Calculated properties

| Crystal | Case | Functional | Remark | Mean Born effective charge of Ti along a [e] | Mean Born effective charge of Ti along b [e] | Mean Born effective charge of Ti along c [e] | Mean Born effective charge of V along a [e] | Mean Born effective charge of V along b [e] | Mean Born effective charge of V along c [e] |
|---|---|---|---|---|---|---|---|---|---|
| rutile-phase TiO$_2$ containing 1 Sc and 1 V in place of Ti atoms per 16 formula units | lowest-energy configuration in the search, zero-stress geometry, symmetry Cm, a ≤ b along the parent rutile axes | PBEsol on r2SCAN+rVV10 geometries | not checked against measurements | 6.15 | 6.15 | 7.46 | 6.35 | 6.35 | 6.68 |